Simulation summary

reaction Al(Me-amd)* → Al* + Me-amd* on Al/Cu-terminated θ-CuAl2(101), Me-amd: N,N'-dimethylacetamidinate
functional: harmonic transition-state theory on r2SCAN+rVV10//rev-vdW-DF2
remark: the same calculation in rev-vdW-DF2 missed its lab check on barriers
log10 kf(200 °C) in s⁻¹: 4.9
log10 kf(300 °C) in s⁻¹: 6.1
log10 kf(400 °C) in s⁻¹: 7.0
common logarithm of the rate constant of the back reaction in s⁻¹ per site, at 300 °C and unit coverages: 9.1

Na₂Si₂O₅ in the amorphous state, reaction Na-O + NH3 → Na-NH2 + H-O of one molecule with one Na-O bond, at one 2.28 Å bond picked as typical, with the attacked Na bonded to 5 O, and the leaving O to 1 Si and 3 Na at angles of 86°, 99° and 134° to the bond
functional: transition-state theory on r2SCAN+rVV10
remark: not checked against measurements; a learned potential made the glass; other bonds change too; the search is unsure in glasses with a metal; includes a lasting rearrangement of the glass; no tunnelling or back reaction
log10 of the number of reactions per bond per second at 400 °C when equilibrated with the gas at 1 bar: -7.3
log10 of the number of reactions per bond per second at 900 °C when equilibrated with the gas at 1 bar: -1.6

[Cu(C₅H₁₀NO₂S)(H₂O)₃]⁺ in aqueous solution, octahedral, doublet, ligand bound by 1 amine N, 1 carboxyl O and 1 thioether S; ligand, in any protonation state: L-methioninate
functional: ωB97M-V/SMD//B3LYP-D4 with no outer waters
ligand amine N–Cu Wiberg bond order: 0.27
Cu–ligand Wiberg bond order (carboxyl O donor): 0.22
Wiberg bond order from Cu to the ligand's thioether S: 0.11
WBI_min(Cu–OH2): 0.06
WBI_max(Cu–OH₂): 0.16

monoclinic HfO₂ (space group P2₁/c, #14), Sr_Hf defect, charge -1, spin 1/2, about C1 symmetry
functional: HSE06
remark: this charge is never the stable one
spin population summed over all Hf atoms: -0.03 electrons
spin population summed over all O atoms: 1.01 electrons
spin population summed over all Sr atoms: 0.02 electrons

diamond cubic Si (space group Fd3̄m, #227), Taᵢ defect, charge +2, 3 unpaired electrons, no free-carrier scattering, 1e20 defects/cm³
functional: r2SCAN + T-matrix and Boltzmann transport
remark: this method missed its lab check on dopants that give free carriers; leaves out scattering by the defect's spin or reorientation
average inverse relaxation time for phonon-defect scattering at 1 THz: 1.3 ns⁻¹
average inverse relaxation time for phonon-defect scattering at 1.5 THz: 9.1 ns⁻¹
average inverse relaxation time for phonon-defect scattering at 2 THz: 48 ns⁻¹
average inverse relaxation time for phonon-defect scattering at 3 THz: 330 ns⁻¹
average inverse relaxation time for phonon-defect scattering at 4 THz: 170 ns⁻¹
average inverse relaxation time for phonon-defect scattering at 6 THz: 180 ns⁻¹

bare Ta(110), ordered monolayer of the carboxylic acid C7H6O2 (R-COOH → RCOO* + ½ H2, R = phenyl), 4.35 molecules per nm², 2 per cell
functional: r2SCAN+rVV10 on rev-vdW-DF2 geometries
remark: not checked against measurements; a carboxylate has bent over, and binds through its carbon too
reaction energy per molecule relative to the uncoated surface and gas-phase molecules (negative = favorable): -4.03 eV

(101)-oriented alpha-cristobalite SiO₂ with 4.9 Q3 Si-OH surface sites per nm², band of the bend of HfH bonded to two Cl and two O (mixed with the motion of the slab's own bonds; Si-O stretch of OH bonded to Hf and Si; one mode per cell) at the reacting site after the step O-HfCl3* + H2 → O-HfHCl2* + HCl (earlier: HfCl4 binds at O-H and loses Cl as HCl), 1.6 nm² cell
functional: r2SCAN+rVV10
remark: the product may have lower forms; less sure, as it couples to atoms that were held
share of the assigned vibration in the band: 44 %

bare GaN(101̄0) facet, reaction H2O → OH* + H* (dissociative adsorption), 0.99 nm² cell
functional: HSE06-D3(BJ)//r2SCAN+rVV10
remark: not checked against measurements
reaction energy from separated reactants to product: -2.08 eV
energy of reaction from isolated reactants to product, at the best site identified: -2.46 eV

thermal atomic layer deposition of ruthenium on Ru(101̄5) from (2,4-dimethylpentadienyl)(ethylcyclopentadienyl)ruthenium and then H₂O, doses: 10 Pa for 2 s then 100 Pa for 10 s, with 5 s purges, dmpd: 2,4-dimethylpentadienyl
functional: a mean-field microkinetic model on optB88-vdW//rev-vdW-DF2 (worse than guessing on published processes)
remark: this model missed its lab check; every site acts as a step edge in the model; the precursor already loosens a ligand as it lands; the model has no sink for the precursor's carbon, so any that stays limits growth; no growth of Ru, with solid RuO2 favoured; that may be false, as this functional puts deposition too far uphill
net number of Ru atoms deposited per unit area per cycle at 100 °C: 0.00 atoms/nm²
net number of Ru atoms deposited per unit area per cycle at 200 °C: 0.00 atoms/nm²

amorphous indium-zinc oxide (1:5 In:Zn), O atom (bonded to 1 In and 3 Zn; 2.20 Å from the defect) at interstitial H (charge +1; as a hydroxyl; nearest metals In at 2.5 Å, Zn at 2.5 Å, Zn at 2.6 Å, Zn at 2.8 Å and Zn at 2.8 Å)
functional: HSE06 on r2SCAN geometries
remark: such values missed their lab check; a learned potential made the glass; includes a lasting rearrangement of the glass
¹⁷O QCC (C_Q): -3.52 MHz

wurtzite Zn₀.₆₇Mg₀.₃₃O(0001) capacitor with short-circuited Rh(111) electrodes, 8 cation planes thick, ordered alloy with zigzag chains of the rarer cation, fcc Rh strained to fit the film, abrupt single-domain model
functional: PBEsol with a finer k-mesh on r2SCAN+rVV10 geometries
remark: the same calculation in r2SCAN+rVV10 missed its lab check; a band edge is near the Fermi level in r2SCAN+rVV10, so carriers may spill into the film; includes any change in the interface's bonding
change in electron Schottky barrier height on polarization reversal (P away from minus toward the electrode): -0.56 eV

amorphous gallium-zinc oxide (1:2 Ga:Zn), Zn atom (neighbours O at 1.93, 2.18 and 2.36 Å; H at 1.53 Å; nearest metal Zn at 2.83 Å; 1.53 Å from the defect) at an O vacancy holding two H (charge 0; as two H on metals; the missing O was bonded to 1 Ga and 3 Zn; nearest metals Ga at 1.8 Å, Zn at 2.1 Å, Zn at 2.2 Å, Zn at 3.1 Å and Zn at 3.2 Å)
functional: LAK ΔSCF on r2SCAN geometries
remark: not checked against measurements; a learned potential made the glass; includes a lasting rearrangement of the glass
Zn 2p core-level binding energy shift relative to the Zn average in the defect-free film: 0.67 eV